Calculations on the (210) surface of WNiB2 (space group P21/m) (no spin) with r²SCAN yield an electron work function of 5.02 eV. Calculations on the (116) surface of tetragonal PrPd5Zn2 (space group I4/mmm, No. 139) with GGA-PBEsol yield an electron work function of 4.06 eV.